First-principles data

| Crystal | Symmetry | System | experiment | Functional | Remark | Result |
|---|---|---|---|---|---|---|
| Zr10N2H | P1 | spin-paired calculation | - | DFT-r2SCAN | - | calculated band gap 0.00 eV |
| Nb3N2 | R-3c | - | - | DFT-r2SCAN | - | bulk modulus 287 GPa |
| TaFeSi2 | Immm | (1 1 0) facet | - | DFT-r2SCAN | - | surface energy 2.09 J/m2 |
| LiCuSnO4 | C2/m | - | - | DFT-r2SCAN | - | energy of formation -1.47 eV/atom |
| Sc6Os7Al16 | Fm-3m | (100) surface | - | r2SCAN+rVV10 | - | surface energy 2.16 J/m2 |
| triclinic tungsten(VI) oxide | P-1 | ruthenium at the tungsten position (Ru_W) | - | the study of a defect (r2SCAN, against HSE06's band edges) | - | defect's formation energy in mid-gap, under the growth that favours it 2.01 eV |
| Y7Zr8TaN16 | P-1 | - | - | DFT-r2SCAN | - | bulk modulus 222 GPa |
| Rh3Pd2 | R-3m | - | - | r2SCAN+rVV10 | - | bulk modulus 249 GPa |
| corundum-type Mg4Ta2O9 | P-3c1 | (0001) surface | - | DFT-r2SCAN | - | adsorption energy of H2O on a metal or metalloid ion -1.00 eV; adsorption energy of CO on a metal or metalloid ion -0.39 eV; adsorption energy of CO on a metal or metalloid ion less that of H2O 0.62 eV |
| Mn5Si | C2/m | (100) surface | - | DFT-r2SCAN | - | surface energy 1.67 J/m2 |
| TiCu3Al | R-3m | - | - | DFT-r2SCAN | - | energy of formation -0.16 eV/atom |
| Si3As4 | I-42m | - | - | DD-r2SCANH with spin-orbit coupling | - | excess of the least direct gap over the band gap by DD-r2SCANH 0.47 eV |
| Hf8Zr7TaO32 | P1 | - | - | DFT-HSE06 | - | calculated band gap 1.36 eV |
| MgCd2Se3 | Imm2 | - | - | DD-RSH-CAM with spin-orbit coupling | - | calculated band gap 2.69 eV |
| Bi2FeO6 | P42/mnm | - | - | r2SCAN+U | - | shear modulus 64 GPa; Young's modulus 169 GPa |
| InMo4O6 | P4/mbm | - | - | DFT-r2SCAN | - | net moment 0.00 μB/atom |
| FeTiSn(PO4)3 | R3c | - | - | r2SCAN+U | - | energy of formation -2.45 eV/atom |
| LaAgCdP2 | P3m1 | - | - | DFT-HSE06 | - | calculated band gap 1.17 eV |
| La4Bi3Br | I4/mmm | - | - | r2SCAN+rVV10 | 98% if the elements aren't told apart | share of the equilibrium shape on its main form of face 68 % |
| Hf3CBi | Cmcm | - | - | DFT-r2SCAN | - | net moment 0.00 μB/atom |
| Li3V5O10 | P-1 | - | - | r2SCAN+U | - | largest atomic moment 1.48 μB; magnetisation 0.00 T; lead of parallel spins over the best other order -17 meV per magnetic atom |
| MnP-type palladium monogermanide | Pnma | compare: elements | - | DFT-PBEsol | - | band gap in PBEsol 0.00 eV |
| V6O13 (hexavanadium tridecaoxide) | Fmmm | neutral vacancy on the oxygen sublattice (v_O) | - | DFT-r2SCAN | - | change of the net moment by a vacancy 0.91 μB |
| Pr2Zn6Si3 | P-62m | - | - | DFT-r2SCAN | - | shear modulus 63 GPa; Young's modulus 153 GPa |
| Ti2SiC MAX phase | - | - | - | r2SCAN+rVV10 | - | bulk modulus 178 GPa |
| Ag2In2Se3S | C2 | germanium at the selenium position (Ge_Se) | - | r2SCAN+rVV10, against HSE06's band edges | - | defect's donor level, below the conduction-band bottom 1.03 eV; defect's acceptor level, above the valence-band top 0.98 eV; defect's deepest level, from the nearer band edge 0.19 eV |
| Li2ReBr6 | C2/m | - | - | r2SCAN+rVV10 | - | energy of formation -1.03 eV/atom |
| AlSe (aluminum monoselenide) | R-3m | - | - | vdW-DF3-opt2 | - | density 3.52 g/cm³; energy above competing phases 6 meV/atom |
| scheelite-type yttrium orthovanadate | - | (0 0 1) facet | - | HSE06, as a correction to r2SCAN+rVV10 | - | ionisation energy by HSE06 8.30 eV; electron affinity by HSE06 at the most stable face 3.90 eV |
| Ni3S4 | Fd-3m | - | density 4.77 g/cm³ (cubic, 298 K) | DFT-r2SCAN | - | density 4.83 g/cm³; energy above competing phases -20 meV/atom; cohesive energy 4.15 eV/atom; states at Fermi level 0.41 per eV per atom |
| FeSi-type PtAl | - | (1 0 0) facet | - | the study of adsorption in BEEF-vdW (on RPBE's structures) | - | spread of the adsorption energy of H over BEEF-vdW's ensemble 0.11 eV; spread of the adsorption energy of CO over BEEF-vdW's ensemble 0.16 eV; spread of the adsorption energy of H less that of CO over BEEF-vdW's ensemble 0.13 eV |
| Lu2Mo4O15 | P2_1/c | - | - | DFT-HSE06 | - | calculated band gap 4.93 eV |